Calculated properties

[r²SCAN+rVV10] hydroxyl-covered anatase TiO2(001) with a terminal OH density of 4.7 × 10¹⁴ cm⁻², surface Ti atom (bonded to 6 O; 1.5 Å below the adsorbate-free surface's top heavy atom) beside intact adsorbed ClF3, adsorbed at an areal density of 0.78/nm² (remark: the real surface's full reconstruction is left out; partly dissociated, with a bond stretched by over 18%): minimum bond distance r_min(Ti–O) = 1.80 angstrom, length of the longest titanium–oxygen bond = 2.17 angstrom